{"formula": "GaN", "case": "vacancy–manganese complex (V_N–Mn_Ga), charge +2, spin 3/2, about Cs symmetry, nucleus: Mn with 3 N at 1.90 to 1.91 Å, part of the defect and with the most spin", "xc": "HSE06", "remark": "not checked against measurements; may be spin-contaminated", "CQ(⁵⁵Mn) [MHz]": -84.2, "electric field gradient asymmetry parameter": 0.76}